First-principles data

Formula; Case; Functional; Remark; Nuclear quadrupole coupling constant C_Q of ⁶⁷Zn [MHz]
a-InGaZnO₄ (low density, 5.24 g/cc); "Zn atom (bonded to 4 O and 1 H; to 4 O without the defect; 1.76 Å from the defect) at an O vacancy holding two H (charge 0; as two H on metals; the missing O was bonded to 2 In and 2 Zn; nearest metals In at 1.9 Å, In at 2.2 Å, Zn at 2.3 Å, Zn at 2.3 Å and Ga at 3.4 Å)"; HSE06 on r2SCAN geometries; "such values missed their lab check; a learned potential made the glass"; 29.0